First-principles data

| compound | symmetry | case | functional | remark | result |
|---|---|---|---|---|---|
| ferroelectric LiNbO$_{3}$ | R3c, #161 | Pt interstitial ($\mathrm{Pt_{i}}$) | r2SCAN | the spin is unsure; a lower state may be missing; the guest may have taken a host atom's site | on-site magnetic moment of Pt in the +5 charge state, integrated over the PAW sphere 0.37 Bohr magnetons |
| zircon-type HfSiO$_{4}$ | - | Pt-on-Si substitution (PtSi) | r2SCAN | the spin is unsure | on-site magnetic moment of Pt in the -1 charge state, integrated over the PAW sphere 0.55 Bohr magnetons |